Calculated properties

the reaction MoNBr* → MoN* + Br* on Mo/N-terminated β-Mo2N(001) / harmonic transition-state theory on rev-vdW-DF2 (remark: this method missed its lab check on barriers; the saddle has no imaginary mode on a rigid slab) / log10 k_fwd (s⁻¹) at 200 °C 5.8 / log10 k_fwd (s⁻¹) at 300 °C 7.0 / log10 k_fwd (s⁻¹) at 400 °C 7.9 / log₁₀(k_−1/s⁻¹), reverse step, per site with θ = 1 for each reacting adsorbate, T = 300 °C 10.2
H_i in a-Ga-Zn-O (Ga:Zn = 1:1), number of atoms: 162, sample index: 5 / DD-PBE0 + transition-state theory with r2SCAN prefactors (remark: a learned potential made the glass; the activation energy is too high, to judge by measurements) / activation energy E_a for diffusion of the defect with charge +1 between 100 and 400 °C 1.00 eV / log10 D_0 (cm²/s), q = +1, 100–400 °C -2.2
initially clean rutile TiO₂(110) with 2.6 O atoms per nm² each replaced by 2 Cl atoms, 1.15 nm² slab cell / r2SCAN+rVV10 (remark: a rebuilt layer, which a real surface needn't reach; sensitive to the slab's thickness) / average Bader charge on added Cl atoms coordinated to 1 Ti -0.50 e / mean length of the Cl-Ti bonds formed by added Cl with Ti coordination number 1 2.209 Å
reduced-density amorphous InGaZnO₄ (ρ = 5.53 g cm⁻³), H atom (of a hydroxyl; nearest O at 0.968 and 2.86 Å; its O has Ga at 1.93 Å (which has 4 O), Zn at 2.03 Å (5 O)) at interstitial H (charge -1; as a hydroxyl; nearest metals Ga at 2.4 Å, Zn at 2.5 Å, In at 3.1 Å, Ga at 3.4 Å and Zn at 3.6 Å) / DFT (r2SCAN) (remark: such values missed their lab check, which had only other elements; a learned potential made the glass; metals trap two of the electrons, and in HSE06 such forms are almost never as stable as charge +1; includes a lasting rearrangement of the glass) / ²H quadrupole coupling C_Q (eQV_zz/h) 0.296 MHz / EFG asymmetry parameter η 0.04
reaction Ti(N(CH3)2)2Cl2* → Ti(CH3NCH2)(N(CH3)2)Cl2* + H* on Al-terminated γ-TiAl(110) / r2SCAN+rVV10//rev-vdW-DF2 (remark: this method puts whole depositions too far uphill; the slab's lower magnetic state isn't used) / ΔE_rxn (species adsorbed separately) -0.02 eV
Pt3/Cu(111), lowest-energy isomer identified, without surface reaction / RPBE (remark: the same calculation in r2SCAN+rVV10 missed its lab check) / per-atom dissociation energy of the supported cluster into isolated adatoms 0.35 eV / detachment energy of one atom to an isolated adatom 0.70 eV / formation energy per atom with respect to bulk metal 0.65 eV / E_bind per atom, free-atom reference (positive = stable) 4.18 eV
pristine Ru(0001), N atom (bonded to 2 H and C, and to Ru of the surface) of intact adsorbed MeNH2, areal coverage of 0.99 per square nanometer / r2SCAN on r2SCAN+rVV10 geometries / N Bader charge (ground state) -1.16 e / atoms-in-molecules (AIM) charge on N with the core vacancy present and its charge counted -1.28 e / extra electrons in the adsorbate's Bader volumes with the core hole relative to the ground state (overestimate of charge transfer) 0.48
bare RuAl(110) surface, surface Ru atom (bonded to 6 Al and 4 Ru, and to F and Ta of the adsorbate; 0.1 Å above the adsorbate-free surface's top heavy atom; one of 2 alike) beside intact adsorbed TaF5, areal coverage of 1.00 per square nanometer / r2SCAN on r2SCAN+rVV10 geometries / Ru Bader charge (ground state) -1.64 e / atoms-in-molecules (AIM) charge on Ru with the core vacancy present and its charge counted -1.48 e